First-principles data

antifluorite sodium selenide, (110) face, 4.8 Å slab
functional: DFT-PBE
γ_surf: 0.3 J/m^2